We ran DFT (r2SCAN) on AgS2O6F2 (space group No. 14) and found that its E_VBM − E_VBM(opposite spin) is 0.29 eV and its spin splitting between the conduction band edges is 4.47 eV.
When intermetallic Zn12Sn (space group No. 139) is calculated with DFT (r2SCAN), the mean Bader basin volume V_Bader of Zn is 14.9 Å3 and the mean Bader basin volume V_Bader of Sn is 23.9 Å3.
We ran hybrid DFT (HSE06) on C16H12N2O5 (space group No. 2) and found that its calculated E_g is 2.17 eV.
We ran DFT (r2SCAN) on FeNi2Ir3 (space group C2/m) and found that its mean Bader basin volume V_Bader of Fe is 9.8 Å3, its mean Bader basin volume V_Bader of Ni is 10.4 Å3 and its mean Bader basin volume V_Bader of Ir is 15.5 Å3.
When rubidium silver cadmium fluoride (Rb3AgCd2F9) (space group No. 164) is calculated with hybrid DFT (HSE06), the calculated lowest direct bandgap is 1.42 eV.
When magnesium cobalt silicide (MgCo4Si6) (space group No. 121) is calculated with DFT (r2SCAN) (remark: metallic, and in good metals electrons carry most of the heat), the bulk/shear modulus ratio is 1.79, the P-wave velocity V_P is 7.68 km s⁻¹, the transverse sound velocity is 4.35 km s⁻¹, the average acoustic velocity is 4.84 km s⁻¹, the Debye temp. is 611 K and the lower limit of lattice thermal conductivity is 1.6 W m⁻¹ K⁻¹.
When thallium mercury uranium iodide (Tl2HgUI6) (space group No. 1) is calculated with r²SCAN+U shifted to the HSE06 gap, the refractive index n (λ → ∞) is 2.05, the ε_inf is 4.20, the refractive index at 589 nm is 2.17, the birefringence Δn at long wavelengths is 0.081, the Δn at 589 nm is 0.109 and the direct absorption onset at α = 1 μm⁻¹ is 2.41 eV.
When BaBiO2I (space group Cmcm) is calculated with DFT (r2SCAN), the electron effective mass along c is 0.41 mₑ, the electron m* (∥ a) is 0.54 mₑ and the electron effective mass m_e* along the b direction is 2.5 mₑ.